## methylated amorphous SiO<sub>2</sub> with 2.8 × 10¹⁴ Si-CH<sub>3</sub>/cm² and 1.4 × 10¹⁴ OH/cm² (SiOCH model), tricarbonyl(trimethylenemethane)ruthenium adsorbed on a full inhibitor layer of tris(dimethylamino)(methyl)silane (bound by SiMe(NMe2)3 + H* → SiC5H15N2* + C2H7N; 0.7 per nm²), surface cell area 1.45 nm²
r²SCAN+rVV10 results
remark: one patch of a glass that a learned potential made; the slab may have a lower form
shortest distance from the molecule's H to the surface's Si: 2.88 Å
vertical distance of the precursor's Ru above the undisturbed layer's highest heavy atom: -0.7 Å
Bader charge of the adsorbate: -0.01 e